First-principles data

Crystal	Symmetry	Case	Functional	Remark	Result
H-phase AlTi2N	-	dilute carbon atom occupying a nitrogen lattice site	r2SCAN	-	solution energy at the solubility limit -0.14 eV; solute-induced volume change 2.4 Å³ per solute atom
cubic Cu7Mn	Fm-3m, #225	dilute Ru impurity	r2SCAN	it replaces Cu	solution energy at the solubility limit 0.40 eV; solute-induced volume change 1.9 Å³ per solute atom
hexagonal BiCuSr	P63/mmc, #194	dilute W impurity	r2SCAN+rVV10	it replaces Cu	solution energy at the solubility limit 4.21 eV; solute-induced volume change 13.8 Å³ per solute atom; impurity moment μ_imp 2.5 μ_B
epsilon-SnCu3	Pmmn, #59	dilute Ti impurity	r2SCAN	it replaces Cu	solution energy at the solubility limit 0.72 eV; solute-induced volume change 6.1 Å³ per solute atom
perovskite AlTi3C	-	dilute Ga impurity	r2SCAN	it replaces Al	solution energy at the solubility limit 0.27 eV; solute-induced volume change -1.1 Å³ per solute atom; strongest impurity–vacancy binding energy (vacancy on a neighbouring site) 0.12 eV
A15 Nb3Ge	Pm-3n	dilute As solute	r2SCAN	it replaces Ge	solution energy at the solubility limit 0.11 eV; solute-induced volume change -0.7 Å³ per solute atom
Sr2RhO4	I41/acd	dilute Fe solute	r2SCAN	it replaces Rh	solution energy at the solubility limit 0.24 eV; solute-induced volume change -3.8 Å³ per solute atom; impurity moment μ_imp -3.5 μ_B
NbP	I41md	dilute Pd solute	r2SCAN	it replaces Nb	solution energy at the solubility limit 1.87 eV; solute-induced volume change 0.3 Å³ per solute atom
CaZn2	P63/mmc	dilute Mn solute	r2SCAN	it replaces Zn	solution energy at the solubility limit 0.17 eV; solute-induced volume change 3.1 Å³ per solute atom; impurity moment μ_imp 4.0 μ_B
orthorhombic NiB (nickel monoboride)	Cmcm, #63	dilute Si impurity	r2SCAN	it replaces B	solution energy at the solubility limit 2.20 eV; solute-induced volume change 8.2 Å³ per solute atom
L12-ordered Pt3Cr	-	dilute Sn impurity	r2SCAN	it replaces Cr	solution energy at the solubility limit 0.29 eV; solute-induced volume change 6.4 Å³ per solute atom
tetragonal ScLaSb	I4/mmm, #139	dilute Ni impurity	r2SCAN+rVV10	it replaces Sb	solution energy at the solubility limit 0.88 eV; solute-induced volume change -11.2 Å³ per solute atom
hexagonal ZnPdPr	P-62m, #189	dilute Cu impurity	r2SCAN	it replaces Pd	solution energy at the solubility limit 0.02 eV; solute-induced volume change -2.8 Å³ per solute atom
CuAu-I-type platinum manganese	-	dilute Ru impurity	r2SCAN	it replaces Pt	solution energy at the solubility limit 0.01 eV; solute-induced volume change -2.5 Å³ per solute atom
B20 iron germanide	-	dilute Bi impurity	r2SCAN	it replaces Ge	solution energy at the solubility limit 2.23 eV; solute-induced volume change 16.2 Å³ per solute atom
tetragonal pentamolybdenum trisilicide	-	dilute W impurity	r2SCAN	it replaces Mo	solution energy at the solubility limit 0.03 eV; solute-induced volume change 0.4 Å³ per solute atom
antiperovskite SnSc3C	-	dilute oxygen atom occupying a carbon lattice site	r2SCAN	-	solution energy at the solubility limit 0.23 eV; solute-induced volume change -5.6 Å³ per solute atom; strongest impurity–vacancy binding energy (vacancy on a neighbouring site) 1.08 eV
hexagonal Sb2Te	-	dilute Se impurity	r2SCAN+rVV10	it replaces Te	solution energy at the solubility limit 0.12 eV; solute-induced volume change -6.1 Å³ per solute atom
TmMn12	I-4m2	dilute Te solute	r2SCAN	it replaces Mn	solution energy at the solubility limit 2.78 eV; solute-induced volume change 9.6 Å³ per solute atom
L12 Mn3Ge	Pm-3m, #221	dilute Ba impurity	r2SCAN	it replaces Mn	solution energy at the solubility limit 5.76 eV; solute-induced volume change 37.8 Å³ per solute atom
L12 AlCu3	-	dilute Mn impurity	r2SCAN	it replaces Cu	solution energy at the solubility limit 0.33 eV; solute-induced volume change 3.1 Å³ per solute atom; impurity moment μ_imp 3.5 μ_B
rhombohedral Rh3Ni3S8	R-3m, #166	dilute V impurity	r2SCAN	it replaces Ni	solution energy at the solubility limit -0.07 eV; solute-induced volume change -0.7 Å³ per solute atom; impurity moment μ_imp 0.3 μ_B
cubic YB12 (yttrium dodecaboride)	Fm-3m, #225	dilute Si impurity	r2SCAN	it replaces B	solution energy at the solubility limit 1.69 eV; solute-induced volume change 8.4 Å³ per solute atom; strongest impurity–vacancy binding energy (vacancy on a neighbouring site) 1.87 eV
hexagonal W2N (ditungsten nitride)	P63/mmc, #194	dilute oxygen atom occupying a nitrogen lattice site	r2SCAN	-	solution energy at the solubility limit 1.57 eV; solute-induced volume change 0.3 Å³ per solute atom; strongest impurity–vacancy binding energy (vacancy on a neighbouring site) 0.70 eV
filled beta-Mn-type Pd2Mo3N	-	dilute Ba impurity	r2SCAN	it replaces Mo	solution energy at the solubility limit 5.98 eV; solute-induced volume change 16.0 Å³ per solute atom
L12 titanium trialuminide	-	dilute Zr impurity	r2SCAN	it replaces Ti	solution energy at the solubility limit 0.21 eV; solute-induced volume change 6.7 Å³ per solute atom
WRu7	P-6m2	dilute Sn solute	r2SCAN	it replaces Ru	solution energy at the solubility limit 0.96 eV; solute-induced volume change 5.8 Å³ per solute atom
cubic Zn7Ru9Sb8	Fm-3m, #225	dilute Mn impurity	r2SCAN	it replaces Zn	solution energy at the solubility limit -0.15 eV; solute-induced volume change 0.6 Å³ per solute atom; impurity moment μ_imp 3.1 μ_B
orthorhombic Ga2NiY	Cmcm, #63	dilute Ir impurity	r2SCAN	it replaces Ni	solution energy at the solubility limit 0.11 eV; solute-induced volume change 5.6 Å³ per solute atom
hexagonal ZnCaGe	P63/mmc, #194	dilute Fe impurity	r2SCAN	it replaces Zn	solution energy at the solubility limit 0.81 eV; solute-induced volume change -0.3 Å³ per solute atom; impurity moment μ_imp 2.9 μ_B
FeB-type titanium monosilicide	Pnma, #62	dilute Ge impurity	r2SCAN	it replaces Si	solution energy at the solubility limit 0.13 eV; solute-induced volume change 2.3 Å³ per solute atom
stannite SnHgCu2Te4	-	dilute Ge impurity	r2SCAN+rVV10	it replaces Sn	solution energy at the solubility limit 0.09 eV; solute-induced volume change -12.5 Å³ per solute atom